DFT results

* ordered Sn0.6Ge0.2Si0.2 (R3m): HSE06 E_f 0.09 eV per atom
* silver bismuth tungstate (I-4): r²SCAN E_f -1.87 eV per atom
* VMoN2 (Pnnm): OFR2 (remark: doubtful: it includes the strain energy of another functional's geometry) E_f -0.96 eV per atom
* NbW2Pt3 (P4/mmm): PBEsol+SOC (remark: doubtful: it includes the strain energy of another functional's geometry) E_f -0.34 eV per atom